First-principles data

compound  symmetry  system  theory  remark  result  experiment
SnGeSi2O8  No. 35  uniaxial strain ε = -1% along [100]  rigid-ion Morse (force field)  -  energy relative to the unstrained cell 1.173 meV/atom; uniaxial stress, positive in tension -4.006 GPa  -
MgMnOS  Cm  -  r2SCAN  -  largest spin moment on one atom 4.309 μB  -
silicon-II  -  -  PBEsol  -  density of states within about 0.2 eV of the Fermi level 0.357 states/eV per atom; mean Fermi velocity 12.56 10⁵ m/s  -
Cu6SeS5  No. 8  (010) biaxial strain, ε∥ = -2.4%, ε⊥ = 0  PET-OMat-S (machine-learned potential)  -  energy relative to the unstrained cell 11.60 meV/atom; mean in-plane stress, positive in tension -4.679 GPa  -
high quartz (silica)  -  -  PBE+D3(BJ)  doubtful: it includes the strain energy of another functional's geometry  energy relative to the I-4m2 structure -60.40 meV/atom  -
TaMo  No. 65  -  EAM (force field)  -  volume 16.6 Å³ per atom  -
ZrTi2Si2Ge  Cmmm  -0.75% uniaxial strain along [100]  rSCAN  -  density of states within about 0.2 eV of the Fermi level 0.504 states/eV per atom; energy relative to the unstrained cell 0.462 meV/atom; uniaxial stress, positive in tension -1.298 GPa  -
AlB5N6  P-62m  -  PET-OMAD-S+D3(BJ) (machine-learned potential)  -  volume 9.2 Å³ per atom  -
CdMn2ZnTe4  No. 160  uniaxial strain ε = +0.8% along [11-20]  SevenNet-l3i5 (machine-learned potential)  -  energy relative to the unstrained cell 0.206 meV/atom; uniaxial stress, positive in tension 0.257 GPa  -
ZrPtSi  No. 93  uniaxial strain ε = +0.5% along [100]  PBEsol  -  density of states within about 0.4 eV of the Fermi level 0.690 states/eV per atom; energy relative to the unstrained cell 0.110 meV/atom; uniaxial stress, positive in tension 0.397 GPa  -
SRO  No. 221  at p = 10 GPa  PBEsol  -  lattice constant a 3.850 Å; density 6.888 g/cm³; mean distance to the nearest neighbour 2.084 Å  SrRuO3 (orthorhombic perovskite, Pnma) at ambient pressure: density = 6518 kg/m³
WNb3STe7  No. 6  -  rev-vdW-DF2  -  density of states within about 0.4 eV of the Fermi level 0.555 states/eV per atom  -
6H-CdI2  P3m1  -  LDA  -  shear modulus (Hill average) 11.19 GPa; Young's modulus (Hill average) 28.68 GPa; energy relative to the R-3m structure -0.21 meV/atom  CdI2 (CdI2 type, P-3m1): shear modulus = 8.51 GPa (298 K, Hill average from single-crystal constants, Brillouin scattering)
In2TeSe  No. 156  -  LDA  doubtful: the gap is so narrow that the bands may be crossed or inverted  calculated band gap 0.04 eV  -
BaIn2SiGe  No. 107  -  PBEsol  -  density 6.131 g/cm³; mean distance to the nearest neighbour 2.867 Å; lattice constant a 4.595 Å; lattice constant c 12.00 Å; mean distance from the Ba site to its 8 nearest neighbours 3.500 Å  -
Hf2Pt2S7Se  No. 8  -  rSCAN  -  mean electron effective mass 0.44 electron masses  -